Calculated properties

compound	method	shortest distance to an S atom at the transition state of the lowest-barrier hop [Å]	height above the topmost atom of the clean surface at the saddle point of the lowest-barrier hop [Å]	Bader charge at the transition state for the most favourable hop [e]	Hirshfeld spin moment (absolute value) of the diffusing adatom at the top of the lowest hopping barrier [μ_B]
isolated H atom on a single WS₂ layer	r²SCAN+rVV10	1.83	0.98	0.05	0.26